Calculated properties

the gas-phase dissociative ionization e⁻ + V(NtBu)H3 → VH3⁺ (rearranged) + NtBu + 2 e⁻
functional: ωB97M-V//ωB97X-D3(BJ)
remark: not checked against measurements; unsure, as CCSD(T) disagrees
thermodynamic threshold (T = 0 K): 10.72 eV

gaseous FCN, name: cyanogen fluoride
functional: binary-encounter-Bethe (BEB) theory on G0W0 levels//ωB97X-D3(BJ)
remark: not checked against measurements
ionization rate constant Kiz for Maxwellian electrons at Te = 2 eV: 2.3e-17 m³/s
ionization rate constant Kiz for Maxwellian electrons at Te = 3 eV: 3.1e-16 m³/s
ionization rate constant Kiz for Maxwellian electrons at Te = 5 eV: 2.9e-15 m³/s
ionization rate constant Kiz for Maxwellian electrons at Te = 10 eV: 2e-14 m³/s